Calculations on hydrogen interstitial (H_i) in a-In-Ga-Mg-O with In:Ga:Mg = 1:1:1 (N = 154 atoms, sample 2, EF − E_CBM = 0, with respect to ½H2) with HISS (remark: a learned potential made the glass; the activation energy is too high, to judge by measurements on In-Ga-Zn oxides) yield a formation energy of the most stable site plus percolation barrier for migration, charge +1 of 1.01 eV.
With binary-encounter-Bethe (BEB) theory on G0W0 levels//ωB97X-D3(BJ), we obtain for gaseous [MgF2]2 (name: magnesium difluoride dimer) (remark: this method missed its lab check) a total electron ionization (EI) cross-section maximum of 8.62 Å².